DFT results

At the transition-state theory on r2SCAN+rVV10 level, the reaction O-H* + Si2Cl6 → O-Si(SiCl3)Cl2* + HCl at a full inhibitor layer of (dimethylamino)trimethylsilane (bound by SiMe3(NMe2) + H* → SiC3H9* + C2H7N; 2.8 per nm²) on amorphous SiO₂ surface with an OH density of 4.1 nm⁻² (supercell area 1.45 nm², p_gas = 10 Pa) (remark: not checked against measurements; one patch of a glass that a learned potential made; the slab has a lower form; with estimated vibrations) shows a log10 of the prefactor of the reaction from the adsorbed state in s⁻¹ (400 °C) of 11.5 and a log10 of the rate constant of the reaction from the adsorbed state in s⁻¹ (400 °C) of -6.5.